NaNiTaO4 in P4322, tetragonal was studied in r²SCAN, where its magnetic moment per atom equals 0.29 μB/atom.

A freestanding sheet of CdNi2Br6 was studied in LDA, where its magnetic moment per atom equals 0.44 μB/atom.

Sr3CoFe2O6 in P4/mmm, tetragonal was studied in HSE06, where its magnetic moment per atom equals 0.84 μB/atom.

Within HSE06, Ba3CaMn4O12 in P-3m1 (remark: not the ground state) is found to have a magnetic moment per atom of 0.60 μB/atom.

Within PBEsol, double perovskite Ba2CaOsO6 ((111) in-plane biaxial strain of +0.75%) is found to have a magnetic moment per atom of 0.18 μB/atom.

Within r²SCAN, NbCrN2 in P4/mmm, tetragonal (under uniaxial strain of -1.5% in the [100] direction) is found to have a magnetic moment per atom of 0.63 μB/atom.

Within rSCAN, LiP2VSe6 in C2 is found to have a magnetic moment per atom of 0.20 μB/atom.

Experiment gives Fe0.5Ni0.5 (alloy, Fm-3m) a saturation moment per atom of 1.56 μB (single crystal, 300 K, disordered, volume magnetization). Within PBE, FeNi in Pm-3m, cubic is found to have a magnetic moment per atom of 1.77 μB/atom.